First-principles data

[r2SCAN meta-GGA] indium monophosphide in F4̄3m, no. 216, compressive loading in the [111] direction, uniaxial stress state: interatomic distance of the most elongated In-P neighbor pair at 10% strain in compression = 2.544 Å, interatomic distance of the most elongated In-P neighbor pair at 12% strain in compression = 2.545 Å, interatomic distance of the most elongated In-P neighbor pair at 14% strain in compression = 2.547 Å, interatomic distance of the most elongated In-P neighbor pair at 16% strain in compression = 2.550 Å, interatomic distance of the most elongated In-P neighbor pair at 18% strain in compression = 2.557 Å, interatomic distance of the most elongated In-P neighbor pair at 20% strain in compression = 2.564 Å